Simulation summary

LDA gives Ir4NiPd4 (space group Imm2) a density of states within about 0.4 eV of the Fermi level of 1.467 states/eV per atom.
rVV10 gives Zr at the Ti position (7-fold site) in Ti5Te4 (space group I4/m) (1 in 15) a density of states within about 0.4 eV of the Fermi level of 0.909 states/eV per atom.
PBEsol predicts that a neutral missing Ru atom in Sc3RuPd2 (space group P4/mmm) (24-atom cell) has a density of states within about 0.4 eV of the Fermi level of 0.589 states/eV per atom.
PBEsol gives a neutral missing Ge atom (site 2 of 2) in MgRh4Ge6 (space group I-42m) (33-atom cell) a density of states within about 0.4 eV of the Fermi level of 0.288 states/eV per atom.
HSE06 gives O at the N position (next to 5 Ti and 1 Zr) in ordered Hf0.25Zr0.75TiN (space group Pm) (1 in 8) a density of states within about 0.4 eV of the Fermi level of 0.352 states/eV per atom.
HISS predicts that Na at the Sr position in SrFeB (space group P4/nmm) (1 in 8) has a density of states within about 0.4 eV of the Fermi level of 0.326 states/eV per atom, a spin polarisation near the Fermi level of 30.42 %, a net spin moment of the cell of 17.51 μB and a largest spin moment on one atom of 2.609 μB.
LDA gives Si at the As position in Cu3AsS4 (space group P-43m) (1 in 4) a density of states within about 0.4 eV of the Fermi level of 0.442 states/eV per atom.
r2SCAN gives Mg3RuPd2Sn3 (space group P-62m) a density of states within about 0.4 eV of the Fermi level of 0.401 states/eV per atom.
HISS predicts that a neutral missing Y atom (6-fold site) in Y8GeAs3Te3 (space group R-3m) (30-atom cell) has a density of states within about 0.4 eV of the Fermi level of 0.279 states/eV per atom.
HSE06 gives neutral antisite Au on the Pt sublattice (site 1 of 3) in Pt5AuZn2 (space group Pbam) (32-atom cell) a density of states within about 0.4 eV of the Fermi level of 0.559 states/eV per atom.
BEEF-vdW predicts that Br at the Te position in Zr3Te2 (space group I4/mmm) (1 in 10) has a density of states within about 0.4 eV of the Fermi level of 0.720 states/eV per atom.
HSEsol gives VCr3 (space group P4/mmm) a density of states within about 0.4 eV of the Fermi level of 0.418 states/eV per atom.
HSE06 gives a neutral missing La atom (next to 3 P and 3 S) in La8P4S3 (space group C2/m) (30-atom cell) a density of states within about 0.4 eV of the Fermi level of 0.379 states/eV per atom.
TM predicts that neutral antisite N on the S sublattice in Sc2NS (space group P6_3/mmc) (32-atom cell) has a density of states within about 0.4 eV of the Fermi level of 0.341 states/eV per atom.
r2SCAN+D3(BJ) gives Ga at the Ge position in ordered V2Ge0.5Si0.5N (space group P-6m2) (1 in 4) a density of states within about 0.4 eV of the Fermi level of 0.720 states/eV per atom.
HSE06 gives P substituting for C (next to 3 Mo and 3 Ti) in Ti5Mo3C2N2 (space group C2) (1 in 6) a density of states within about 0.4 eV of the Fermi level of 0.417 states/eV per atom.
rev-vdW-DF2 gives CaRuPd2Ga4 (space group R-3m) a density of states within about 0.4 eV of the Fermi level of 0.412 states/eV per atom.
r2SCAN+rVV10 predicts that Pb substituting for Sn in SrIrZnSn (space group R3m) (1 in 8) has a density of states within about 0.4 eV of the Fermi level of 0.415 states/eV per atom.
r2SCAN predicts that a neutral Al self-interstitial in LaAl2Si2 (space group P-3m1) (45-atom cell) has a density of states within about 0.4 eV of the Fermi level of 0.327 states/eV per atom.
HSE12s predicts that a neutral O interstitial in Y3ScIr4 (space group P4/mmm) (32-atom cell) has a density of states within about 0.4 eV of the Fermi level of 0.282 states/eV per atom.
rev-vdW-DF2 predicts that a neutral missing Sn atom (site 2 of 4) in In3Sn5 (space group Pmmm) (32-atom cell) has a density of states within about 0.4 eV of the Fermi level of 0.532 states/eV per atom.
PBEsol gives LaNi2O4 (space group C2/c) (remark: doubtful: it relaxed to a cell whose proportions differ from the given one's by over 8%) a density of states within about 0.4 eV of the Fermi level of 0.611 states/eV per atom, a spin polarisation near the Fermi level of -50.61 % and a largest spin moment on one atom of 0.399 μB.
HSEsol predicts that neutral antisite Rh on the Hf sublattice (next to 9 Hf and 4 Rh) in Hf4RhCu (space group P4/mmm) (24-atom cell) has a density of states within about 0.4 eV of the Fermi level of 0.536 states/eV per atom.
MS-PBEl gives Hf2RuRh (space group Fm-3m) a density of states within about 0.4 eV of the Fermi level of 0.734 states/eV per atom.
MS-PBEl predicts that NiCu (space group R-3m) has a density of states within about 0.4 eV of the Fermi level of 0.795 states/eV per atom, a spin polarisation near the Fermi level of -45.11 % and a largest spin moment on one atom of 0.681 μB.
r2SCAN+SOC predicts that Nb at the Mo position (next to 8 Mo and 4 Ni) in Mo9PtNiCu (space group P4mm) (1 in 36) has a density of states within about 0.4 eV of the Fermi level of 0.756 states/eV per atom.
AM05 predicts that Cu at the Pt position in HfPtNi4 (space group F-43m) (1 in 4) has a density of states within about 0.4 eV of the Fermi level of 1.078 states/eV per atom.
SG4 gives Ir3Si (space group I4/mcm) (remark: doubtful: the average over energy may be far from the value at the Fermi level itself, and can even change the other way) a density of states within about 0.4 eV of the Fermi level of 0.578 states/eV per atom.
PBEsol predicts that Sb at the Sn position in SrIr2GaSn (space group Cmme) (1 in 6) has a density of states within about 0.4 eV of the Fermi level of 0.447 states/eV per atom.
PBEsol predicts that a neutral missing Ti atom (site 3 of 3) in RbTi5Se8 (space group C2/m) (28-atom cell) (remark: doubtful: it relaxed to a cell whose proportions differ from the given one's by over 8%) has a density of states within about 0.4 eV of the Fermi level of 0.575 states/eV per atom.
HSE06 gives a neutral missing Au atom in Y4AuAsSe2 (space group P2/m) (32-atom cell) a density of states within about 0.4 eV of the Fermi level of 0.428 states/eV per atom.
HSE06 predicts that Rh at the Ir position in Ir2CuZn5 (space group I4/mmm) (1 in 8) has a density of states within about 0.4 eV of the Fermi level of 0.268 states/eV per atom.